Computed values

W3VO8 (C2/m); PBEsol; V/N: 10.7 Å^3/atom
Co₃Ti₃GeSi₂ (P6̄2m), uniaxial strain ε = +2% along [11̄00]; PBE; V/N: 13.4 Å^3/atom
FeMnCs₂S₄ (Imm2), -3% (001) biaxial strain; PBE (remark: not the ground state); V/N: 28.2 Å^3/atom
GaBAsP (R3m); r2SCAN+rVV10; V/N: 16.8 Å^3/atom